* Y-doped ferroelectric HfO2 (Pca21, 12.5% cation substitution, 3.12% of O sites vacant for charge compensation) with dopants filling adjacent (001) cation planes one after another, no applied stress or strain, modeled with a Hf28Y4O62 cell: LDA (remark: not checked against measurements; a more distorted form of the stress-free polar phase is lower) unit-cell dimension a 5.181 Å, b-axis length 5.024 Å, c lattice parameter 5.049 Å